Computed values

| compound | method | remark | minimum activation energy for surface diffusion by hopping [eV] |
|---|---|---|---|
| single gold atom on the (110) face of niobium | RPBE | the same calculation in r2SCAN+rVV10 missed its lab check on barriers | 0.290 |
| Ta/graphene (single adatom) at 3% biaxial tension | DFT-PBEsol | the same calculation in r2SCAN+rVV10 missed its lab check on barriers; a closer site of lower spin may have been missed; assumes that the spin changes freely along the path | 0.899 |